First-principles data

At the r²SCAN level, P on N's site next to interstitial F in wurtzite GaN (space group P63mc) (in its lowest form at each charge) (remark: not checked against measurements) shows a lowest principal value of the elastic dipole (positive if it expands the crystal) (charge +1, Fermi level at the valence band top) of 22.1 eV, a middle principal value of the elastic dipole (positive if it expands the crystal) (charge +1, Fermi level at the valence band top) of 28.7 eV and a highest principal value of the elastic dipole (positive if it expands the crystal) (charge +1, Fermi level at the valence band top) of 30.6 eV. According to r²SCAN, the point defect N_Si in beta-Si3N4 (lowest-energy structure taken separately for each charge) (remark: not checked against measurements) has a lowest principal value of the elastic dipole (positive if it expands the crystal) (charge -1, Fermi level at the valence band top) of -7.1 eV, a middle principal value of the elastic dipole (positive if it expands the crystal) (charge -1, Fermi level at the valence band top) of 6.3 eV and a highest principal value of the elastic dipole (positive if it expands the crystal) (charge -1, Fermi level at the valence band top) of 7.5 eV. At the DD-r2SCAN level, the point defect Ir_Si in 4H-SiC (lowest-energy structure taken separately for each charge) (remark: not checked against measurements) shows a lowest principal value of the elastic dipole (positive if it expands the crystal) (charge 0) of 6.5 eV, a middle principal value of the elastic dipole (positive if it expands the crystal) (charge 0) of 6.5 eV and a highest principal value of the elastic dipole (positive if it expands the crystal) (charge 0) of 13.7 eV. At the HSE06 level, the H_i–F_O center in θ-Al2O3 (space group C2/m) (lowest-energy structure taken separately for each charge) (remark: not checked against measurements) shows a lowest principal value of the elastic dipole (positive if it expands the crystal) (charge 0) of 2.8 eV, a middle principal value of the elastic dipole (positive if it expands the crystal) (charge 0) of 7.9 eV and a highest principal value of the elastic dipole (positive if it expands the crystal) (charge 0) of 11.9 eV.